Computed values

At the TASK level, an O vacancy near the interface of SiO2 on Si(001) (model 3) (4.2 Å into the amorphous SiO2 from interface 1, at a site bonded to 2 Si) (remark: one site in one model; one charge is only metastable; the same calculation in HSE06 missed its lab check) shows a thermodynamic transition level ε(+2/+1) relative to the Si valence band maximum of -1.06 eV, a thermodynamic transition level ε(+2/0) relative to the Si valence band maximum of -2.03 eV and a thermodynamic transition level ε(+1/0) relative to the Si valence band maximum of -3.01 eV.
According to r2SCAN, a silicon vacancy (V_Si) in the vicinity of the Si(001)-Si4O5N2 interface (d = 2.1 Å into Si from interface 1, 4 bonded Si neighbours) (remark: one site in one model; one charge is only metastable; a nearby site is lower; a lower state of another sort isn't counted; a broken-symmetry spin state; the same calculation in HSE06 missed its lab check) has a thermodynamic transition level ε(+1/0) relative to the Si valence band maximum of -0.03 eV.
At the HSE06 level, a near-interface N–H complex (N on the Si site) in Si3N4/Si(001) (located in Si, interface 1 at a distance of 4.3 Å) (remark: one site in one model; a metastable level; the passivant doesn't stay bonded at the defect; this method missed its lab check) shows a thermodynamic transition level ε(+1/0) relative to the Si valence band maximum of 0.06 eV.
At the r2SCAN level, interstitial hydrogen near the interfaces of a HfO2/SiO2 bilayer dielectric on Si(110) (0.1 Å into the Si from interface 1, the upper (110) face of Si against SiO2, bonded to 1 O at charge +1, bonded to 1 Si at charge -1) (remark: one site in one model; a metastable level in HSE06; its rebonding leaves an atom further out short of a bond; its depth differs with its charge; the same calculation in HSE06 missed its lab check) shows a thermodynamic transition level ε(+1/0) relative to the Si valence band maximum of 0.70 eV.